Computed values

Calculations on Ta diffusion along the Σ3 (112)[1-10] symmetric tilt grain boundary in bcc Mo with DFT (r2SCAN) (remark: this method missed its lab check) yield a segregation energy from the energetically most favorable site in bulk molybdenum (negative if exothermic) of 0.03 eV.

With DFT (r2SCAN), we obtain for a complex of an Y-for-Zr substitution and a N-for-O substitution in ordered Hf0.5Zr0.5O2 in Pc, no. 7 (polar orthorhombic phase, Hf and Zr in alternate (001) planes, charge +2, on the O site with 2 Hf at 2.04 to 2.13 Å and 1 Zr at 2.17 Å) (remark: such values missed their lab check, which had only other elements; the frozen core may make Hf's shifts 10 to 20% too large) a Hf 4f binding energy shift relative to defect-free bulk in the initial-state approximation (single atom 2.4 Å from the defect centre) of -0.04 eV and a Hf 4f binding energy shift relative to defect-free bulk in the initial-state approximation (single atom 2.6 Å from the defect centre) of 0.23 eV.